formula; system; method; remark; quadrupole coupling C_Q of ¹⁷O [MHz]
a-InGaZnO4 (cooling rate 270 K/ps); "O atom (bonded to 1 In, 1 Ga and 2 Zn; 3.16 Å from the defect) at interstitial H (charge -1; as H on metal; nearest metals Zn at 1.6 Å, Zn at 2.0 Å, In at 2.7 Å, Ga at 2.8 Å and Zn at 3.1 Å)"; HSE06 on r2SCAN geometries; "such values missed their lab check; a learned potential made the glass; usually not the lowest form at this charge; includes a lasting rearrangement of the glass"; 2.52